Calculated properties

compound & system & functional & remark & shortest bond length Ru-Ru [Å] & longest bond length Ru-Ru [Å] & bond length Ru-C (to the adsorbate) [Å] \\
\hline
clean (0001) surface of ruthenium & surface Ru atom (bonded to 9 Ru, and to C of the adsorbate; 0.1 Å above the adsorbate-free surface's top heavy atom; one of 2 alike) beside the adsorbed product of the step ZnEt* → Zn* + Et* (earlier: ZnEt2 dissociates at its bond to Et), areal coverage of 0.99 per square nanometer & r2SCAN+rVV10 & the product may have lower forms & 2.59 & 2.75 & 2.17 \\